Simulation summary

According to PBE, BiCu [P6$_3$/mmc] (uniaxial strain ε = +2.4% along [1-100]) has a mean atomic volume of 22 Å^3/atom. According to MACE-MPA-0 (machine-learned potential), Co$_6$FePt$_7$ [P4/mmm] has a mean atomic volume of 14 Å^3/atom. According to PBE+D3(BJ), MoW3S8 [Imm2] has a mean atomic volume of 17 Å^3/atom. According to PBE+D3(BJ), AgAuClI [Pmm2] has a mean atomic volume of 26 Å^3/atom. At the PBEsol level, HfZrO4 [P21/m] (-1.6% biaxial strain in the (001) plane) shows a mean atomic volume of 11 Å^3/atom. According to PBE+D3(BJ), TiReSSe3 [P3m1] has a mean atomic volume of 20 Å^3/atom. According to LDA, As$_3$Ga$_2$In$_4$P$_3$ [Cm] has a mean atomic volume of 24 Å^3/atom. At the PET-OMat-S (machine-learned potential) level, Pt3Zn3Sn2 [Pmm2] shows a mean atomic volume of 18 Å^3/atom.